{"compound": "amorphous InGaZnO4 of low density (5.24 g/cm³)", "system": "O atom (bonded to 2 In and 2 Zn; 3.74 Å from the defect) at an O vacancy holding two H (charge 0; as two H on metals; the missing O was bonded to 2 In and 2 Zn; nearest metals In at 1.9 Å, In at 2.2 Å, Zn at 2.3 Å, Zn at 2.3 Å and Ga at 3.4 Å)", "method": "r²SCAN", "remark": "not checked against measurements; a learned potential made the glass; with the core hole its sign may differ", "initial-state O 1s binding energy relative to the average for oxygen in the defect-free film [eV]": -0.27, "initial-state contribution to the O 1s binding energy shift, referenced to the same atom with no defect present [eV]": 0.03}
{"compound": "model ruthenium native oxide, disordered RuO₂ on Ru(0001), OH density 3.8 per nm²", "system": "reaction MoCl5 → MoCl4* + Cl* at a full inhibitor layer of (dimethylamino)trimethylsilane (bound by SiMe3(NMe2) + H* → SiC3H9* + C2H7N; 2.5 per nm²), less one molecule per cell,, A = 1.57 nm², P = 10 Pa", "method": "transition-state theory on rev-vdW-DF2//r2SCAN+rVV10", "remark": "not checked against measurements; its electronic state is in doubt; one patch of a glass that a learned potential made; with estimated vibrations", "Arrhenius activation energy referenced to the adsorbed state at 400 °C [eV]": 0.30, "log k (base 10, k in s⁻¹) for the surface reaction from the adsorbed state at 400 °C": 10.9, "log k_b (base 10, backward reaction, s⁻¹) at 400 °C": 12.7, "base-10 logarithm of the per-site forward rate in s⁻¹ at 400 °C, assuming no reverse reaction": 4.1}
{"compound": "the gas-phase reaction Al(CH3)2Cp → Al(CH2)Cp + CH4", "method": "optB88-vdW//PBE0-D3(BJ)", "remark": "not checked against measurements", "molar reaction enthalpy at 298 K [kJ mol⁻¹]": 215.1}
{"compound": "monoclinic hafnium dioxide", "system": "Au interstitial, total spin moment of 1 μB in the +2 charge state and 0 μB in the +1 charge state", "method": "HISS", "remark": "one charge is never the lowest (negative U); one vibration describes it poorly; the host also self-traps holes; such values missed their lab check", "full width at half maximum of the emission band at 0 K for hole capture at charge +1 [eV]": 0.38}
{"compound": "thermal ALD of Al3Sc on Al/Sc-terminated Al3Sc(111) from Sc(Me-amd)Cp2, then Al(CH3)2Cl, then H2", "system": "doses: 10 Pa for 2 s then 100 Pa for 10 s then 100 Pa for 10 s, with 5 s purges, Me-amd: N,N'-dimethylacetamidinate", "method": "a mean-field microkinetic model on rev-vdW-DF2 (worse than guessing on published processes)", "remark": "this model missed its lab check; the model has no sink for the precursor's carbon, so any that stays limits growth; saturation is unsure, as dense layers rebuild the surface; no growth of Al3Sc, with solid AlN favoured; that may be false, as this functional puts deposition too far uphill; the co-reactant alone keeps depositing its own metal; not yet steady", "net Al gain per ALD cycle at a substrate temperature of 300 °C [atoms/nm²]": 0.087, "net Sc gain per ALD cycle at a substrate temperature of 300 °C [atoms/nm²]": 0.029}
{"compound": "gas-phase reaction B(NEt2)3 + HF → BF(NEt2)2 + HNEt2", "method": "ωB97M-V//PBE0-D3(BJ)", "remark": "not checked against measurements; the barrier from the reactants' complex may be much higher", "ΔH^‡ at 298 K for one step, referenced to isolated reactants [kJ mol⁻¹]": 35.6, "Δ‡G (one step, 298 K, 1 bar, from separated reactants) [kJ mol⁻¹]": 78, "Δ‡G (one step, 500 K, 1 bar, from separated reactants) [kJ mol⁻¹]": 106, "Δ‡G (one step, 700 K, 1 bar, from separated reactants) [kJ mol⁻¹]": 134}
{"compound": "reaction Cu(cyclo[CCH2CH2CHCHCH2CH2CH])(hfac)* → Cu(hfac)* + cyclo[CCH2CH2CHCHCH2CH2CH]* on Al-terminated θ-CuAl2(001)", "system": "hfac: hexafluoroacetylacetonate", "method": "rev-vdW-DF2", "remark": "the saddle has no imaginary mode on a rigid slab", "Cu-C separation at the saddle point for the dissociating bond [Å]": 2.50, "net Bader charge of the adsorbate at the transition state [e]": -3.53, "ZPE(TS) − ZPE(reactant state) [eV]": -0.03}
{"compound": "gas-phase dissociative ionization e⁻ + SiCl3(NMe2) → SiCl2(NMe2)⁺ + Cl + 2 e⁻", "method": "PBE0-D3(BJ)//ωB97X-D3(BJ)", "remark": "not checked against measurements", "E_th (thermochemical, 0 K) [eV]": 11.34}
{"compound": "gas-phase dissociation MoMeF⁺ → MoF + CH3⁺", "method": "ωB97M-V//ωB97X-D3(BJ)", "remark": "not checked against measurements", "ΔE of dissociation at 0 K [eV]": 4.24}
{"compound": "gaseous GeEtCl2", "system": "name: dichloro(ethyl)germanium", "method": "binary-encounter-Bethe (BEB) theory on Hartree-Fock orbitals with an ωB97M-V threshold", "remark": "not checked against measurements", "maximum total electron-impact ionization cross section [Å²]": 14.7, "peak position of the electron-impact ionization cross section [eV]": 70}
{"compound": "cubic yttrium(III) oxide", "system": "Si interstitial", "method": "DD-RSH-CAM", "nearest-neighbor Si-O distance (charge state +4) [Å]": 1.61, "nearest-neighbor Si-O distance (charge state +3) [Å]": 1.60, "nearest-neighbor Si-O distance (charge state +2) [Å]": 1.69, "nearest-neighbor Si-O distance (charge state 0) [Å]": 1.70, "nearest-neighbor Si-O distance (charge state -2) [Å]": 1.72}
{"compound": "reaction W(cyclo[CCHCHCHCH])(Cp)* → W(Cp)* + cyclo[CCHCHCHCH]* on W(110)", "method": "r2SCAN+rVV10//rev-vdW-DF2", "remark": "this method puts whole depositions too far uphill", "ΔE_rxn (species adsorbed separately) [eV]": 0.37}